The step along [1-210] (that of faces tilted towards (10-10)) on the (10-11) surface of Co [P63/mmc] (unreconstructed, terrace ending in a close pair of planes, one layer high, from the vicinal (20-21) surface with terraces 8.0 Å wide, second lowest-energy edge termination in PBEsol, whose least coordinated atom is Co with 6 neighbours) was studied in r2SCAN+rVV10 on rescaled PBEsol geometries (remark: such dipoles came out smaller than the few measured ones), where its step dipole per period along the edge (positive values lower the work function) equals 0.206 D. The close-packed A-type ledge, whose riser is a square microfacet, on the (111) face (titanium termination) of TiN [Fm3̄m, cubic] (unreconstructed, one layer high, from the vicinal (223) surface with terraces 12.0 Å wide, second lowest-energy edge termination in PBEsol at midway chemical potentials, whose least coordinated atom is Ti with 3 neighbours, with 0.33 more N atoms per period than the crystal and its terraces would have) was studied in RPBE on rescaled PBEsol geometries (remark: such dipoles came out smaller than the few measured ones), where its step dipole per period along the edge (positive values lower the work function) equals 0.462 D.